Simulation summary

| compound | system | method | remark | initial-state C 1s core-level binding energy shift relative to the pristine crystal, averaged over 3 atoms at 2.1 Å from the defect center (lower value of 2 inequivalent site types at that distance) [eV] | initial-state C 1s core-level binding energy shift relative to the pristine crystal for an atom 2.1 Å from the defect center (higher value of 2 inequivalent site types at that distance) [eV] | defect-induced change in the 1s binding energy of one carbon atom 3.0 Å from the center of the defect (initial-state model, relative to the perfect crystal) [eV] |
|---|---|---|---|---|---|---|
| 4H-carborundum | point defect Sc_Si, 4H polytype, charge -1, on the Si site with 4 C at 1.88 to 1.89 Å | r²SCAN | such values missed their lab check | -1.35 | -1.25 | -0.16 |